Crystal & Symmetry & Case & Method & Remark & Result \\
\hline
Nb4Ta3 & #139 & - & r²SCAN & - & bulk modulus B_0 187 GPa \\
Br2Cl4HfNa2 & #12 & - & r2SCAN0 & - & calculated minimum direct band gap 6.190 eV \\
Ag2SSnTe3Zn & #8 & ε_biax = -1% in the (001) plane & r²SCAN & doubtful: so small a gap may close between the k-points & onset of the high-absorption region (α ≥ 10/μm) 1.636 eV; R(589 nm) 27.83 %; n(589 nm) 3.038; extinction coefficient at 589 nm 0.729; n(193 nm) 1.681; extinction coefficient at 193 nm 2.088 \\
Ga5AlSb3As3 & P3m1 & - & GGA-PBEsol & - & G_H 32.70 GPa; polycrystalline Young's modulus (Hill) 82.60 GPa; elastic constant C11 105.1 GPa; elastic constant C12 37.54 GPa; elastic constant C13 29.89 GPa; elastic constant C33 118.3 GPa \\
Ba2IrO6Pd & #225 & keeping the Ba2IrNiO6 lattice & LDA+U & - & N(E) within ~0.2 eV of E_F 1.171 states/eV per atom \\
Li3NbS2Se2 & #35 & - & HSE06 & - & conduction-band effective mass 1.67 mₑ \\
C15 Al2Sc & - & - & GGA-PBEsol & - & N(E) within ~0.2 eV of E_F 0.631 states/eV per atom \\
Ni6Ti7 & #166 & ε_biax = -0.75% in the (0001) plane & r²SCAN & - & lattice constant a 4.800 Å; cell length c 26.09 Å; density 6.577 g/cm³; mean nearest-neighbour distance 2.509 Å; distance from nickel to the closest atom in its first coordination shell 2.363 Å; largest Ni–ligand distance in the first coordination shell 2.950 Å \\